Crystal & System & Functional & Strongest attractive force pulling the molybdenum atom back towards the surface [eV/Å] & Molybdenum height increase Δh at peak force [Å] & off-normal flight angle at the point of Mo escape [degrees] & Lateral kinetic energy of the Mo atom as it clears the surface [eV] & Slab kinetic energy as the Mo atom clears the surface [eV] & max. displacement in the slab as the Mo gets clear [Å] \\
\hline
initially clean Mo(110) with 4.8 N atoms added per nm² & recoil ejection of Mo from the surface, kick along the outward normal to the Mo atom, which has 10 Mo-Mo and 2 Mo-N bonds to the surface and lies 0.94 Å below the highest atom, 0.84 nm² cell at 0 K, one trajectory after a recoil of 10.45 eV & r²SCAN molecular dynamics & 3.62 & 0.49 & 36 & 0.16 & 1.57 & 1.37 \\